formula & space group & method & calculated band gap [eV] & experiment \\
\hline
trigonal ZnAcI & P$\bar{3}$m1 & hybrid DFT (HSE06) & 0.11 & - \\
orthorhombic La$_{5}$ON$_{4}$ & Immm & DFT (r2SCAN) & 0.00 & - \\
BaPuF5 & P4/mmm & hybrid DFT (HSE06) & 3.63 & - \\
ZrTi2Rh4As4 & Pm & DFT (r2SCAN) & 0.00 & - \\
cubic Ir$_{3}$ScB & Pm$\bar{3}$m & DFT (r2SCAN) & 0.00 & - \\
monoclinic RhY$_{2}$GeSi & C2/m & DFT (r2SCAN) & 0.00 & - \\
C8H16N2O2S2 & P21/c & hybrid DFT (HSE06) & 2.94 & - \\
MnPd14Pt & Amm2 & DFT (r2SCAN) & 0.00 & - \\
La2PdPt3Ga2 & P3m1 & DFT (r2SCAN) & 0.00 & - \\
monoclinic PaCeNa$_{2}$S$_{4}$ & P2/m & hybrid DFT (HSE06) & 0.00 & - \\
trigonal BiCaKBr$_{6}$ & P$\bar{3}$1c & hybrid DFT (HSE06) & 4.62 & - \\
trigonal RbNpP$_{2}$O$_{8}$ & P$\bar{3}$ & DFT (r2SCAN) & 1.28 & - \\
orthorhombic InAuPd$_{14}$ & Amm2 & DFT (r2SCAN) & 0.00 & - \\
hexagonal CrBa$_{3}$N$_{3}$ & P6$_{3}$/m & hybrid DFT (HSE06) & 0.00 & - \\
monoclinic C$_{16}$H$_{17}$BrO$_{4}$ & P2$_{1}$ & r²SCAN+rVV10 & 3.51 & - \\
monoclinic Sn$_{4}$Rh$_{2}$Ni & C2/m & DFT (r2SCAN) & 0.00 & - \\
hexagonal Nb$_{4}$FeSe$_{8}$ & P6$_{3}$/mmc & hybrid DFT (HSE06) & 0.00 & band gap 0 eV (metallic, no gap) \\
monoclinic PdSiSe$_{3}$ & C2/m & hybrid DFT (HSE06) & 1.83 & - \\
tetragonal Ni$_{4}$Y$_{2}$As$_{3}$P & P$\bar{4}$m2 & hybrid DFT (HSE06) & 0.00 & - \\
orthorhombic Fe$_{4}$Ba$_{2}$AsP$_{3}$ & Amm2 & hybrid DFT (HSE06) & 0.00 & - \\
monoclinic MnWB & C2/m & DFT (r2SCAN) & 0.00 & - \\
tetragonal PdGd$_{2}$BaO$_{5}$ & P4/mbm & hybrid DFT (HSE06) & 3.95 & - \\
cubic SrK$_{6}$Cl$_{8}$ & Fm$\bar{3}$m & hybrid DFT (HSE06) & 6.69 & - \\
monoclinic Ga$_{2}$Rb$_{2}$Sb$_{2}$Se & C2/m & hybrid DFT (HSE06) & 0.53 & - \\